Computed values

RPBE + transition-state theory with r2SCAN vibrations predicts that Hf vacancy in HfSi (space group Pnma) (remark: the same calculation in r2SCAN missed its lab check on diffusion in compounds) has a lg D of the migrating defect in the [010] direction (b axis), D in cm² s⁻¹, 300 °C of -29.3. PBEsol + transition-state theory with r2SCAN vibrations predicts that the Si vacancy on Mo/Si-terminated A15 Mo3Si(100) (unreconstructed surface, lowest-energy termination) (remark: the same calculation in r2SCAN missed its lab check on pure metals' adatoms; a lower path may exist) has a log₁₀ D_defect (cm²/s, 300 °C, slower of two orthogonal surface axes) of -36.6, a log₁₀[δs Ds/(cm³ s⁻¹)] for surface mass transport at T = 100 °C along the slower of two perpendicular surface axes, stoichiometric bulk composition of -102.8, a log₁₀[δs Ds/(cm³ s⁻¹)] for surface mass transport at T = 300 °C along the slower of two perpendicular surface axes, stoichiometric bulk composition of -69.3 and a log₁₀[δs Ds/(cm³ s⁻¹)] for surface mass transport at T = 400 °C along the slower of two perpendicular surface axes, stoichiometric bulk composition of -60.0. PBEsol + transition-state theory with r2SCAN vibrations gives substitutional Si on the Rh sublattice paired with a single Rh vacancy in Rh2Si (space group Pnma) (remark: the same calculation in r2SCAN missed its lab check on diffusion in compounds) a log10 of the defect diffusion coefficient along the a axis in cm²/s at 300 °C of -13.0. r2SCAN + transition-state theory with r2SCAN vibrations gives the Nb adatom on Al/Nb-terminated D022 Al3Nb(112) (surface reconstruction not considered) (remark: this method missed its lab check on pure metals' adatoms; its lowest form is Nb on Al's site plus Al adatom; a lower path may exist; uses lower magnetic states in which it wasn't relaxed) a log10 of the surface-defect hopping diffusivity in cm²/s at 300 °C, transverse to [11-1] of -15.7, a log₁₀ δD (surface mass transport, cm³/s, 100 °C, across [11-1], stoichiometric) of -60.4, a log₁₀ δD (surface mass transport, cm³/s, 300 °C, across [11-1], stoichiometric) of -42.7 and a log₁₀ δD (surface mass transport, cm³/s, 400 °C, across [11-1], stoichiometric) of -37.8. PBEsol + transition-state theory with r2SCAN vibrations predicts that an adatom of silicon on the B20 RhSi(100) surface terminated by both rhodium and silicon (unreconstructed surface, lowest-energy termination) (remark: the same calculation in r2SCAN missed its lab check on pure metals' adatoms) has a log₁₀ defect diffusivity (cm²/s) at 300 °C along the faster of two perpendicular in-plane axes of -5.6, a log₁₀[δs Ds/(cm³ s⁻¹)] for surface mass transport at T = 100 °C along the faster of two perpendicular surface axes, stoichiometric bulk composition of -31.0, a log₁₀[δs Ds/(cm³ s⁻¹)] for surface mass transport at T = 300 °C along the faster of two perpendicular surface axes, stoichiometric bulk composition of -23.3 and a log₁₀[δs Ds/(cm³ s⁻¹)] for surface mass transport at T = 400 °C along the faster of two perpendicular surface axes, stoichiometric bulk composition of -21.2. PBEsol + transition-state theory with r2SCAN vibrations gives an adatom of aluminum on the C2/m CuAl(20-1) surface with a top layer of both aluminum and copper (β = 125° unit cell, top atoms displaced to the lowest-energy structure found in the original surface cell) (remark: the same calculation in r2SCAN missed its lab check on pure metals' adatoms; this form of the face wouldn't be stable in equilibrium) a decimal logarithm of the defect diffusivity in cm²/s for surface migration along [0-10] at 300 °C of -6.4, a log10(δD_s / cm³ s⁻¹) at 100 °C along [0-10], stoichiometric crystal of -19.8, a log10(δD_s / cm³ s⁻¹) at 300 °C along [0-10], stoichiometric crystal of -16.3 and a log10(δD_s / cm³ s⁻¹) at 400 °C along [0-10], stoichiometric crystal of -15.3. r2SCAN + transition-state theory with r2SCAN vibrations predicts that the Si vacancy on Si-terminated fluorite NiSi2(311) (unreconstructed surface, lowest-energy termination) (remark: this method missed its lab check on pure metals' adatoms; a lower form of the defect may exist; this ideal face wouldn't be stable in equilibrium) has a decimal logarithm of the defect diffusivity in cm²/s for surface migration along [0-11] at 300 °C of -9.2. PBEsol + transition-state theory with r2SCAN vibrations gives adsorbed atomic V on Al-terminated Al3V(101) (D0_22 structure) (unreconstructed surface, lowest-energy termination) (remark: the same calculation in r2SCAN missed its lab check on pure metals' adatoms; its lowest form is V on Al's site plus Al adatom; a lower path may exist; uses lower magnetic states in which it wasn't relaxed; this ideal face wouldn't be stable in equilibrium) a log10 of the surface-defect hopping diffusivity in cm²/s at 300 °C, transverse to [010] of -23.5, a log₁₀ δD (surface mass transport, cm³/s, 100 °C, across [010], stoichiometric) of -46.9, a log₁₀ δD (surface mass transport, cm³/s, 300 °C, across [010], stoichiometric) of -33.6 and a log₁₀ δD (surface mass transport, cm³/s, 400 °C, across [010], stoichiometric) of -30.0. RPBE + transition-state theory with r2SCAN vibrations predicts that substitutional Si on the Ca sublattice paired with a single Ca vacancy in CaSi2 (space group R-3m) (remark: the same calculation in r2SCAN missed its lab check on diffusion in compounds; a lower path may exist) has a log10 of the defect diffusivity in the basal plane in cm²/s at 300 °C of -8.8. PBEsol + transition-state theory with r2SCAN vibrations gives a single silicon adatom on the silicon-terminated (100) face of MnP-structured PdSi (surface reconstruction not considered) (remark: the same calculation in r2SCAN missed its lab check on pure metals' adatoms; a lower path may exist; another, rearranged cut of this plane is lower; this ideal face wouldn't be stable in equilibrium) a log10 of the surface-defect hopping diffusivity in cm²/s at 300 °C, transverse to [010] of -6.8. PBEsol + transition-state theory with r2SCAN vibrations predicts that the Al adatom on Al-terminated θ-CuAl2(211) (ideal cut, lowest-energy termination) (remark: the same calculation in r2SCAN missed its lab check on pure metals' adatoms; this ideal face wouldn't be stable in equilibrium) has a decimal logarithm of the defect diffusivity in cm²/s for surface migration along [-111] at 300 °C of -7.3, a log10(δD_s / cm³ s⁻¹) at 100 °C along [-111], stoichiometric crystal of -21.1, a log10(δD_s / cm³ s⁻¹) at 300 °C along [-111], stoichiometric crystal of -16.8 and a log10(δD_s / cm³ s⁻¹) at 400 °C along [-111], stoichiometric crystal of -15.6. RPBE + transition-state theory with r2SCAN vibrations gives a Si interstitial in NbSi2 (space group P6_222) (remark: the same calculation in r2SCAN missed its lab check on diffusion in compounds) a lg D of the migrating defect in the [001] direction (c axis), D in cm² s⁻¹, 300 °C of -5.8. RPBE + transition-state theory with r2SCAN vibrations gives substitutional Li on the Al sublattice paired with a single Al vacancy in LiAl3 (space group Pm-3m) (remark: the same calculation in r2SCAN missed its lab check on diffusion in compounds) a log10 Dd (Dd in cm²/s, diffusivity of the defect itself, T = 300 °C) of -7.9. RPBE + transition-state theory with r2SCAN vibrations predicts that substitutional Ti on the Al sublattice paired with a single Al vacancy in TiAl2 (space group Cmmm) (in the setting with a < b) (remark: the same calculation in r2SCAN missed its lab check on diffusion in compounds; uses lower magnetic states in which it wasn't relaxed) has a log10 of the defect diffusion coefficient along the a axis in cm²/s at 300 °C of -12.7. RPBE + transition-state theory with r2SCAN vibrations gives an adsorbed silicon atom on the Si-terminated surface of (110)-oriented I4/mmm Pt2Si (unreconstructed surface, lowest-energy termination) (remark: the same calculation in r2SCAN missed its lab check on pure metals' adatoms; the barrier is too low for transition-state theory) a decimal logarithm of the defect diffusivity in cm²/s for surface migration along [-110] at 300 °C of -4.8, a log10(δD_s / cm³ s⁻¹) at 100 °C along [-110], stoichiometric crystal of -33.8, a log10(δD_s / cm³ s⁻¹) at 300 °C along [-110], stoichiometric crystal of -25.8 and a log10(δD_s / cm³ s⁻¹) at 400 °C along [-110], stoichiometric crystal of -23.5. r2SCAN + transition-state theory with r2SCAN vibrations predicts that a Zr vacancy defect in ZrSi (space group Cmcm) (remark: this method missed its lab check on diffusion in compounds; a lower path may exist) has a log10 of the defect diffusion coefficient along the a axis in cm²/s at 300 °C of -30.4. RPBE + transition-state theory with r2SCAN vibrations predicts that Ta_ad on Si/Ta-terminated Ta2Si(110) (CuAl2 prototype) (unreconstructed surface, lowest-energy termination) (remark: the same calculation in r2SCAN missed its lab check on pure metals' adatoms; its lowest form is Ta on Si's site plus Si adatom; this ideal face wouldn't be stable in equilibrium) has a log10 of the surface-defect hopping diffusivity in cm²/s at 300 °C, transverse to [001] of -19.4, a log₁₀ δD (surface mass transport, cm³/s, 100 °C, across [001], stoichiometric) of -55.1, a log₁₀ δD (surface mass transport, cm³/s, 300 °C, across [001], stoichiometric) of -39.1 and a log₁₀ δD (surface mass transport, cm³/s, 400 °C, across [001], stoichiometric) of -34.6. PBEsol + transition-state theory with r2SCAN vibrations gives the Al adatom on Al-terminated L12 Al3Lu(110) (unreconstructed surface, lowest-energy termination) (remark: the same calculation in r2SCAN missed its lab check on pure metals' adatoms; this ideal face wouldn't be stable in equilibrium) a log10 of the surface-defect hopping diffusivity in cm²/s at 300 °C, transverse to [001] of -8.0. r2SCAN + transition-state theory with r2SCAN vibrations predicts that an Ir interstitial in IrSi (space group Pnma) (remark: this method missed its lab check on diffusion in compounds; the perfect crystal would probably distort at 0 K; a lower path may exist; the crystal distorts easily, so it may depend on the cell) has a log10 of the defect diffusion coefficient along the a axis in cm²/s at 300 °C of -20.2. PBEsol + transition-state theory with r2SCAN vibrations gives Rh di-vacancy in Rh (space group Fm-3m) (remark: the same calculation in r2SCAN missed its lab check on diffusion in compounds, but not in pure metals) a log10 Dd (Dd in cm²/s, diffusivity of the defect itself, T = 300 °C) of -11.7. RPBE + transition-state theory with r2SCAN vibrations predicts that Ti_ad on Si/Ti-terminated TiSi(010) (FeB prototype) (surface reconstruction not considered) (remark: the same calculation in r2SCAN missed its lab check on pure metals' adatoms; its lowest form is Ti on Si's site plus Si adatom; may not be converged with the cell's size; uses lower magnetic states in which it wasn't relaxed; this ideal face wouldn't be stable in equilibrium) has a decimal logarithm of the defect diffusivity in cm²/s for surface migration along [001] at 300 °C of -16.0, a log10(δD_s / cm³ s⁻¹) at 100 °C along [001], stoichiometric crystal of -45.0, a log10(δD_s / cm³ s⁻¹) at 300 °C along [001], stoichiometric crystal of -32.1 and a log10(δD_s / cm³ s⁻¹) at 400 °C along [001], stoichiometric crystal of -28.5. PBEsol + transition-state theory with r2SCAN vibrations predicts that the surface vacancy on fcc Al(311) (surface reconstruction not considered) (remark: the same calculation in r2SCAN missed its lab check on pure metals' adatoms) has a decimal logarithm of the defect diffusivity in cm²/s for surface migration along [0-11] at 300 °C of -6.8, a log10 of the surface diffusion coefficient for mass transport times layer thickness, δD_s in cm³/s, along [0-11] at 100 °C of -20.4, a log10 of the surface diffusion coefficient for mass transport times layer thickness, δD_s in cm³/s, along [0-11] at 300 °C of -16.8 and a log10 of the surface diffusion coefficient for mass transport times layer thickness, δD_s in cm³/s, along [0-11] at 400 °C of -15.8. RPBE + transition-state theory with r2SCAN vibrations predicts that the Al adatom on Al/Mo-terminated A15 Mo3Al(100) (unreconstructed surface, lowest-energy termination) (remark: the same calculation in r2SCAN missed its lab check on pure metals' adatoms; this ideal face wouldn't be stable in equilibrium) has a log₁₀ D_defect (cm²/s, 300 °C, slower of two orthogonal surface axes) of -11.5. r2SCAN + transition-state theory with r2SCAN vibrations predicts that Si_ad on Ru/Si-terminated RuSi(211) (CsCl prototype) (surface reconstruction not considered) (remark: this method missed its lab check on pure metals' adatoms; this ideal face wouldn't be stable in equilibrium) has a log10 of the surface-defect hopping diffusivity in cm²/s at 300 °C, transverse to [01-1] of -11.9.